Calculated properties

According to PBEsol, tetragonal Sr3Al2O6 in I4/mmm, #139 ((100)-plane biaxial strain: -2.4%) has a volume of 12.5 Å³ per atom.
At the PBEsol level, tetragonal LaCu2BiO2Se2 in P4mm, #99 shows a volume of 17.1 Å³ per atom.
At the SevenNet-0 (machine-learned potential) level, cubic TbPtAs in F-43m, #216 shows a volume of 22.0 Å³ per atom.
At the HSE06 level, tetragonal MoZn in I4/mmm, #139 ((100)-plane biaxial strain: +1%) shows a volume of 15.1 Å³ per atom.